single F-for-O substitution in amorphous-phase Ga₂O₃, O site, originally CN = 3 with r(O–Ga) = 1.86, 1.86, 1.89 Å, EC − EF = 0, w.r.t. ½F₂ and ½O₂ by HSE06 (remark: a learned potential made the glass; not checked against measurements; one site in one model; may include the glass's own relaxation) → formation energy (charge +1) 0.75 eV, formation energy (charge -1) 0.66 eV
N on O's site in amorphous InGaZnO4, at an O site originally bonded to Ga at 1.85 Å, Ga at 1.86 Å, Zn at 2.11 Å, Fermi level at the conduction band minimum, against ½N2 and ½O2 by HSE06 (relaxed in HSE06) (remark: a learned potential made the glass; not checked against measurements, and a related check on crystals missed; one site in one model) → formation energy (charge 0) 4.55 eV, formation energy (charge -1) 3.65 eV
CNH₂(ads) on β-Mo₂N(001) (Mo/N-term.) by rev-vdW-DF2 (remark: this method missed its lab check) → formation energy (against CH4(g), NH3(g) and H2(g)) 0.38 eV
SiH₃(ads) on NiSi(111) (Ni/Si-terminated, precovered with Cp at 1.3 × 10¹⁴ cm⁻²), slab cell with a surface area of 1.54 nm² by rev-vdW-DF2 (remark: this method missed its lab check on clean surfaces) → formation energy (against SiH4(g) and H2(g)) -0.91 eV
CH2C(O)CC(CH)O adsorbed on Ir(211) by rev-vdW-DF2 (remark: this method missed its lab check) → formation energy (against CH4(g), H2O(g) and H2(g)) 5.01 eV
Si₂/C54-TiSi₂(111) (Si-terminated) by rev-vdW-DF2 (remark: this method missed its lab check) → formation energy (against SiH4(g) and H2(g)) -0.35 eV
CH3C(CH2)C(CH3)CH3 adsorbed on Al-terminated RuAl(100) by optB88-vdW//rev-vdW-DF2 (remark: the same calculation in rev-vdW-DF2 missed its lab check) → formation energy (against CH4(g) and H2(g)) 3.57 eV
MoO(N(CH₃)₂)* on Mo(111) by rev-vdW-DF2 (remark: this method missed its lab check) → formation energy (against Mo(s), CH4(g), NH3(g), H2O(g) and H2(g)) -1.10 eV
self-trapped holes (a peroxide at charge +2) in amorphous In-Ga-Zn oxide (In:Ga:Zn = 1:4:1), on atoms within a few Å of an O site at the top of the valence band, originally bonded to Ga at 1.82 Å, Ga at 1.91 Å, In at 2.10 Å, Fermi level at the conduction band minimum, against the perfect film by r²SCAN (remark: a learned potential made the glass; not checked against measurements, and a related check on crystals missed; a single hole may be bound too weakly; one site in one model; the holes would rather be in the valence band) → formation energy (charge +1) 1.98 eV
O vacancy holding two H in amorphous In-Zn oxide (In:Zn = 5:1), site mean, EF set to the CBM, μ values = ½E(O₂) and ½E(H₂) by HISS (remark: a learned potential made the glass; not checked against measurements) → formation energy (charge +2) 2.08 eV, formation energy (charge 0) 3.84 eV
single O₂ molecule in an interstitial position in amorphous 1:3 In-Zn oxide, site adjoining a void, optimized at q = 0 to O₂ of spin multiplicity 3, one O with no M–O bond, the other with a 2.27 Å bond to Zn, εF at the CBM, chemical potential set by O₂ gas by r²SCAN (remark: a learned potential made the glass; not checked against measurements, and a related check on crystals missed; without dispersion; one site in one model; includes a lasting rearrangement of the glass) → formation energy (charge -2) 0.26 eV
CH₃CH(CH₂)NC(CH₃)NCH(CH₃)CH₃ on Co(0001) by rev-vdW-DF2 (remark: this method missed its lab check) → formation energy (against CH4(g), NH3(g) and H2(g)) 5.74 eV